Formula; Symmetry; Method; Result; experiment
AgAuS; P4122; r²SCAN; "D_calc 7.38 g/cc; formation energy with respect to competing phases 17 meV per atom; cohesive energy of the solid 3.17 eV atom⁻¹"; AgAuS (petrovskaite): density 9.44 g/cm³ (X-ray density)
TaRh2Zn; Fm-3m; r²SCAN; "D_calc 12.87 g/cc; formation energy with respect to competing phases -87 meV per atom; cohesive energy of the solid 5.68 eV atom⁻¹; D(E_F) 0.67 per eV per atom"; -
CsLi2Br3; Cmcm; r²SCAN+rVV10; "D_calc 3.58 g/cc; formation energy with respect to competing phases 11 meV per atom; cohesive energy of the solid 3.24 eV atom⁻¹"; -
Rb4Mn3Br12; R-3m; r²SCAN+U+rVV10; "D_calc 4.19 g/cc; formation energy with respect to competing phases 24 meV per atom; D(E_F) 0.25 per eV per atom"; -
Cs2AgCrCl6; P-3m1; r²SCAN+rVV10; "D_calc 3.84 g/cc; formation energy with respect to competing phases 15 meV per atom; cohesive energy of the solid 3.41 eV atom⁻¹"; -
Na2H2S3O10F2; P21212; r²SCAN+rVV10; "D_calc 2.36 g/cc; formation energy with respect to competing phases 19 meV per atom; cohesive energy of the solid 4.11 eV atom⁻¹"; -
ScHfAl4; F-43m; r²SCAN; "D_calc 5.25 g/cc; formation energy with respect to competing phases 6 meV per atom; cohesive energy of the solid 4.64 eV atom⁻¹; D(E_F) 0.30 per eV per atom"; -
Rb3K7Cd3O8; Cm; r²SCAN; "D_calc 3.87 g/cc; cohesive energy of the solid 2.83 eV atom⁻¹"; -